DFT results

We ran rev-vdW-DF2//r2SCAN+rVV10 on the etch step (*Ge)2GeCl2 + HCl(g) → (*Ge)GeCl3 + *GeH (HCl breaking the Ge-Ge back bond; once the site has reacted with 1 HCl) on Cl-terminated Si0.5Ge0.5(100)-(2×1) with one Cl per dimer atom (reactant geometry at Ge: r(Ge–Cl) = 2.17, 2.18 Å and r(Ge–Ge) = 2.45, 2.46 Å, scissile bond 2.46 Å, A_cell = 1.22 nm²) (remark: not checked against measurements; includes the strain of a crowded layer; one random arrangement of the alloy) and found that its binding energy of the reactant to the surface (negative if bound) is -0.19 eV and its ΔE_rxn from isolated reactants to product is -0.19 eV.